Computed values

| compound | space group | theory | net moment [μB per atom] |
|---|---|---|---|
| Ge2O3 | R-3 | rev-vdW-DF2 | 0.00 |
| HgNa2SiS4 | I-4, no. 82 | r²SCAN | 0.00 |
| ArAs2 | P63/mmc | r²SCAN+D4 | 0.00 |
| NbTiSe3S3 | Pm, no. 6 | optB88-vdW | 0.00 |
| Ti3O5 | Immm | r²SCAN+rVV10 | 0.00 |
| Sr3Sb2O2Te4 | C2/m | r²SCAN+rVV10 | 0.00 |
| RhBiO | P4/nmm, no. 129 | GGA-PBE | 0.00 |
| P4O6S4 | R3c, no. 161 | r²SCAN+rVV10 | 0.00 |
| Hg4As2IBr | Pmma | r²SCAN+rVV10 | 0.00 |
| HgGeSe3 | C2221, no. 20 | r²SCAN+rVV10 | 0.00 |
| Hf2ZrSnN | Cmcm | r²SCAN | 0.00 |
| C2HN3 | Cc, no. 9 | r²SCAN | 0.00 |